Calculated properties

With DFT (r2SCAN), we obtain for F6K2Te (space group P31c) a density of states effective mass for electrons of 1.5 mₑ, a N_c at 300 K of 4.5e+19 cm⁻³, an E_CB2 − E_CB1 of 0.67 eV, an effective mass of a hole (m*_h) of 15 mₑ, a density of states effective mass of holes of 25 mₑ and a hole effective density of states (Nv) at 300 K of 3.2e+21 cm⁻³.
Calculations on HfMnCo4 (space group F-43m) with DFT (r2SCAN) yield a real permittivity ε′ at 633 nm of -5.4 and an Im(ε) at 633 nm of 26.